Calculated properties

Compound & System & Theory & Remark & ¹¹⁵In NMR quadrupolar coupling parameter C_Q [MHz] \\
\hline
amorphous InGaZnO4 (cooled at 270 K/ps) & In atom (bonded to 5 O at 2.02 to 2.37 Å), defect-free, quenched sample 8 & r2SCAN with semicore states & such values missed their lab check, which had only other elements; a learned potential made the glass & -163 \\